Calculated properties

According to r2SCAN+rVV10, a top Hf atom (originally bonded to 6 F; already out on the surface, 6.3 Å from its lattice site) carrying 3 OCH3 (the surface has 3 F fewer) on surface-fluorinated monoclinic HfO₂(1̄11) (F coverage: 18.3 atoms/nm²) (rebuilt surface geometry, in-plane cell area 1.31 nm²) (remark: includes a rearrangement of the surface; the surface has many rebuilt forms, and lower ones may exist; the surface is metastable, as it has a lower form) has a Bader charge of the Hf atom of 2.75 e, a total Bader charge of the ligands of -1.80 e, an outward displacement of the Hf atom of -1.30 Å, a length of the Hf atom's shortest bond to the surface of 2.15 Å and a number of the Hf atom's remaining bonds to the surface of 2.